Ni5GeSi (space group No. 123), (113) face
functional: r²SCAN
r2SCAN molecular adsorption energy of H2O: -0.74 eV

CuTe2I (space group No. 14)
functional: r2SCAN+rVV10
ρ_calc: 5.87 g/cm³
formation energy ΔEcp relative to the most competing phases: -24 meV per atom
cohesive energy: 2.76 eV per atom

LaRh3Ga2 (space group No. 191), (10-10) face
functional: r²SCAN
remark: perhaps lowered by a distortion
surface energy per unit area: 1.64 J/m²

La5Ni2Al3 (space group Cmcm)
functional: r²SCAN
ρ_calc: 5.80 g/cm³
formation energy ΔEcp relative to the most competing phases: 3 meV per atom
cohesive energy: 4.39 eV per atom
total density of states (TDOS) at EF: 0.84 per eV per atom

KI (space group Fm-3m), (311) surface
functional: r²SCAN
surface energy per unit area: 0.21 J/m²
lab value: KI (Fm-3m): surface energy = 0.139 J/m² ((001) face, extrapolated to 0 K, cleavage or contact angle)

FeWN2 (space group P63/mmc)
functional: r²SCAN
minimum anti-site pair energy: 2.55 eV

Y6FeBi2 (space group No. 189)
functional: r²SCAN
ρ_calc: 6.52 g/cm³
formation energy ΔEcp relative to the most competing phases: 8 meV per atom
cohesive energy: 4.28 eV per atom
total density of states (TDOS) at EF: 0.62 per eV per atom

LaAsO3 (space group No. 14)
functional: r2SCAN+rVV10
electron effective mass for density of states calculations: 3.22 mₑ
density of states effective mass of holes mdh: 9.34 mₑ
smallest vertical gap to the next band up among states near the conduction band edge: 0.00 eV
minimum directional electron effective mass: 1.57 mₑ
largest principal value of the conduction-band effective mass tensor: 2.56 mₑ
abs(Ec↑ − Ec↓): 0.00 eV

Gd8Al7SbO24 (space group P-1), (02-1) surface
functional: r²SCAN
surface energy per unit area: 1.20 J/m²

Ga3O3(PO4) (space group No. 160), (11-20) face
functional: r²SCAN
surface energy per unit area: 1.96 J/m²

Nb5Ga2Sb (space group No. 140), (310) face
functional: r²SCAN
work function: 4.03 eV

CePd2Sn2 (space group No. 11)
functional: r²SCAN
mean atomic volume: 22.5 Å3/atom

scheelite-type CaMoO4 (space group I41/a), ion: Cu, by: interstitial, directions: 1
functional: a learned potential (on structures that it relaxed and DFT didn't)
MLFF-predicted migration energy Em of Cu_i along the easiest route: 1.227 eV

SrPt3Zn2 (space group No. 191)
functional: r²SCAN
mean atomic volume: 18.1 Å3/atom

PdIn7Se20 (space group No. 1)
functional: HSE06
calculated min. direct gap: 1.16 eV

TbCu3Te3 (space group No. 148)
functional: r2SCAN+rVV10
remark: 4f moments left out
total magnetic moment per atom: 0.00 μB per atom

YHfN2 (space group No. 166), neutral N vacancy defect (Vac_N), nitrogen chemical potential at its upper limit
functional: r²SCAN
formation energy: 4.43 eV

Y3ZrO6 (space group No. 148)
functional: G0W0 from r2SCAN
calculated G0W0 band gap: 0.90 eV

Mg2WPd9 (space group No. 123), (001) face
functional: the study of adsorption in HSE06 (starting from r2SCAN's structures)
carbon adsorption energy calculated with the HSE06 hybrid functional: 2.605 eV
CH3 adsorption energy (HSE06): 1.02 eV
difference in adsorption energy (C minus CH3) at the HSE06 level: 1.58 eV

Cu2InBSe4 (space group No. 82)
functional: r²SCAN
ρ_calc: 5.74 g/cm³
formation energy ΔEcp relative to the most competing phases: 51 meV per atom
cohesive energy: 3.66 eV per atom

MgHf5N5 (space group No. 12)
functional: r²SCAN
bulk modulus: 230 GPa

Na12Co4(TeO4)(CO3)4(PO4)3 (space group P1)
functional: r2SCAN+U
ΔHf: -1.98 eV per atom

Zn5TeS4 (space group No. 160)
functional: G0W0 with spin-orbit coupling
calculated band gap: 1.28 eV

alpha-quartz silicon(IV) oxide, substitutional N impurity at the O site (N_O)
functional: the study of a defect (r2SCAN, against HSE06's band edges)
defect formation energy for a midgap Fermi level, minimized over the allowed atomic chemical potentials: 2.42 eV